Within DFT-PBEsol, Hf4RuAlC2 (space group P-6m2) is found to have a formation energy per atom of -0.66 eV/atom.
Within DFT-PBEsol, Ga4N3P (space group R3m, no. 160) (P = 8 GPa) is found to have an average volume per atom of 12.6 Å³ per atom.
Sr3PbCu2O6 (space group P-1, no. 2) (P-1-type order, 44% pairs of dissimilar atoms) was studied in optB88-vdW (remark: doubtful: it includes the strain energy of another functional's geometry), where its formation energy per atom equals -2.14 eV/atom.
TiTaMoIr (space group F-43m) was studied in DFT (LDA), where its DOS within ~0.2 eV of EF equals 0.331 states/eV per atom and its mean magnitude of the group velocity on the Fermi surface equals 3.894 10⁵ m/s.